Calculated properties

LDA on r2SCAN+rVV10 geometries predicts that an M-phase (P21/c) ZrO2 (-111) film with 6 layers of metal ions and vacuum on both sides (with 2 H2O taken up on each face, doped with 1 Ge for Zr per 44 Å² cell, dopants in the outermost cation layer) (remark: the same calculation in r2SCAN+rVV10 missed its lab check) has a Ge segregation energy relative to the film centre, negative when favourable of -0.642 eV per Ge.